* CsBeAs in #187: GGA-PBEsol longitudinal speed of sound in a polycrystal 4.045 km/s, transverse speed of sound in a polycrystal 2.442 km/s, elastic Debye temperature 273.3 K
* NbMnRu2 in P4/mmm: GGA-PBEsol longitudinal speed of sound in a polycrystal 6.174 km/s, transverse speed of sound in a polycrystal 3.267 km/s, elastic Debye temperature 448.6 K
* K2SF6 in #225: PET-MAD-S 1.6 (machine-learned potential) longitudinal speed of sound in a polycrystal 3.726 km/s, transverse speed of sound in a polycrystal 2.051 km/s, elastic Debye temperature 276.7 K
* BaAu in R-3m: GGA-PBEsol longitudinal speed of sound in a polycrystal 2.060 km/s, transverse speed of sound in a polycrystal 1.028 km/s, elastic Debye temperature 101.2 K
* Ta10AgAu in #12: GGA-PBEsol longitudinal speed of sound in a polycrystal 4.177 km/s, transverse speed of sound in a polycrystal 1.953 km/s, elastic Debye temperature 252.4 K
* Sr2IrPtN2 in #47: GGA-PBEsol longitudinal speed of sound in a polycrystal 4.586 km/s, transverse speed of sound in a polycrystal 2.470 km/s, elastic Debye temperature 312.1 K
* Au3Al2RhS6 in #12: GGA-PBEsol longitudinal speed of sound in a polycrystal 4.486 km/s, transverse speed of sound in a polycrystal 2.204 km/s, elastic Debye temperature 277.5 K
* Nb6SnBi in #200: MACE-MPA-0 (machine-learned potential) longitudinal speed of sound in a polycrystal 5.276 km/s, transverse speed of sound in a polycrystal 2.959 km/s, elastic Debye temperature 366.7 K
* MgSc2Au in Fm-3m: PET-OMAD-S (machine-learned potential) longitudinal speed of sound in a polycrystal 4.416 km/s, transverse speed of sound in a polycrystal 2.342 km/s, elastic Debye temperature 288.0 K
* ZrTiZn10 in #12: HSE longitudinal speed of sound in a polycrystal 4.747 km/s, transverse speed of sound in a polycrystal 2.692 km/s, elastic Debye temperature 356.7 K
* Zr3FeO in #221: PET-OMat-S (machine-learned potential) (remark: not the ground state) longitudinal speed of sound in a polycrystal 5.470 km/s, transverse speed of sound in a polycrystal 2.742 km/s, elastic Debye temperature 350.4 K
* RbCdIrIBr3Cl2 in P1: GGA-PBEsol longitudinal speed of sound in a polycrystal 2.172 km/s, transverse speed of sound in a polycrystal 1.082 km/s, elastic Debye temperature 112.7 K
* Y6P3TeS2 in C2/m: GGA-PBEsol longitudinal speed of sound in a polycrystal 5.676 km/s, transverse speed of sound in a polycrystal 3.324 km/s, elastic Debye temperature 388.5 K
* MnNiGa in #107: GGA-PBEsol longitudinal speed of sound in a polycrystal 5.381 km/s, transverse speed of sound in a polycrystal 2.832 km/s, elastic Debye temperature 413.3 K
* RbScF2BrCl in I4/mmm: HSE longitudinal speed of sound in a polycrystal 4.632 km/s, transverse speed of sound in a polycrystal 2.542 km/s, elastic Debye temperature 290.3 K
* SnSi3GeO9 in C2: HSE longitudinal speed of sound in a polycrystal 6.841 km/s, transverse speed of sound in a polycrystal 3.897 km/s, elastic Debye temperature 568.0 K